Calculated properties

wolframite indium orthotantalate (P2/c)
functional: DFT (PBEsol)
calculated largest energy gap near the Fermi level: 3.644 eV
calculated highest occupied to lowest unoccupied eigenvalue gap: 3.644 eV

La12AgAl3 (P4/mmm)
functional: r2SCAN+SOC
density of states within about 0.4 eV of the Fermi energy: 1.182 states/eV per atom

Mg2MnNi3 (10-10) (P63/mmc), film thickness 8.4 Å
functional: DFT (PBEsol)
net magnetization: 0.7 μB per atom

SrY3In2 (Pmc21)
functional: PET-OMAD-S (machine-learned potential)
bulk modulus B0: 40 GPa

β-zirconium monosilicide (100) (Cmcm), film thickness 11.2 Å
functional: HSE06 hybrid DFT
remark: doubtful: it includes the strain energy of another functional's geometry
specific surface energy: 2.5 J m⁻²

Li3CdTi4Al4Ga4 (Fmm2)
functional: r2SCAN meta-GGA
average distance d_avg from Li to the 12 nearest atoms: 2.796 Å

YPd2Si (11-20) (P63/mmc), film thickness 10.6 Å
functional: r2SCAN meta-GGA
mean nearest-neighbor separation: 2.584 Å
slab thickness between the outermost nuclei: 8.454 Å
smallest interatomic separation: 2.468 Å

ScHfPt4Al2 (P-6m2), niobium-for-hafnium substitution, 1 in every 4 substituted
functional: DFT (PBEsol)
density of states within about 0.4 eV of the Fermi energy: 0.495 states/eV per atom

In2Ga2SSe3 (P3m1), Mn substituting for In (next to 1 In and 3 S), 1 in 8
functional: DFT-LDA
total magnetic moment per cell: 4 μB
max. atomic spin moment ms: 4.063 μB

V8Sn (101) (I4/mmm), film thickness 8.6 Å
functional: r2SCAN+SOC
E_vac − EF: 3.7 eV

Pd6CuAs (I4/mmm), (100) surface, 10.1 Å film
functional: PET-MAD-S 1.6 (machine-learned potential)
specific surface energy: 1.4 J m⁻²

scheelite-type barium molybdate(VI) (I41/a), silver-for-molybdenum substitution, 1 in every 4 substituted
functional: r2SCAN meta-GGA
substitution energy E_sub: 14.1 eV

Sr2ZnAl3 (Cm)
functional: PET-OMat-S (machine-learned potential)
ΔHf: -0.3 eV/atom

ordered Ge6.5Si0.5C (P1), antimony-for-germanium substitution (site 2 of 13), 1 in every 26 substituted
functional: HSE06 hybrid DFT
substitution energy E_sub: 0.4 eV

Zr6RhSn (Pm-3), gold-for-rhodium substitution, 1 in every 4 substituted
functional: AM05
density of states within about 0.4 eV of the Fermi energy: 1.086 states/eV per atom

AgCoCl3, two-dimensional (2D) nanosheet
functional: r2SCAN meta-GGA
electron affinity: 5.1 eV